[DFT (r2SCAN)] amorphous-phase Ga₂O₃, O atom (bonded to 3 Ga; to 4 Ga without the defect; 3.07 Å from the defect) at interstitial H (charge +1; as a hydroxyl; nearest metals Ga at 2.2 Å, Ga at 2.3 Å, Ga at 2.6 Å, Ga at 2.9 Å and Ga at 2.9 Å) (remark: such values missed their lab check; a learned potential made the glass; includes a lasting rearrangement of the glass): C_Q(¹⁷O) = 3.25 MHz, asymmetry parameter η of the electric field gradient tensor = 0.40
[LAK on r2SCAN geometries] amorphous In-Ga oxide (In:Ga = 1:1), O atom (bonded to 1 In and 2 Ga; 2.66 Å from the defect) at interstitial H (charge -1; as H on metal; nearest metals Ga at 1.5 Å, In at 1.9 Å, In at 3.1 Å, Ga at 3.2 Å and Ga at 3.2 Å) (remark: such values missed their lab check; a learned potential made the glass; usually not the lowest form at this charge): C_Q(¹⁷O) = 5.79 MHz
[LAK on r2SCAN geometries] amorphous-phase InGaZnO₄, O atom (bonded to 1 In and 3 Zn; 2.92 Å from the defect) at an O vacancy (charge 0; the missing O was bonded to 2 Ga and 1 Zn; nearest metals Ga at 1.6 Å, Zn at 1.6 Å, Ga at 1.7 Å, Zn at 3.1 Å and In at 3.3 Å) (remark: such values missed their lab check; a learned potential made the glass): C_Q(¹⁷O) = -1.81 MHz
[HSE06 on r2SCAN geometries] amorphous In-Ga-Zn-O (In:Ga:Zn = 1:2:1), O atom (bonded to 3 In and 1 Ga; 3.17 Å from the defect) at interstitial H (charge -1; as H on metal; nearest metals Zn at 1.7 Å, In at 2.0 Å, In at 2.6 Å, Zn at 3.0 Å and Ga at 3.1 Å) (remark: such values missed their lab check; a learned potential made the glass; usually not the lowest form at this charge): C_Q(¹⁷O) = 2.06 MHz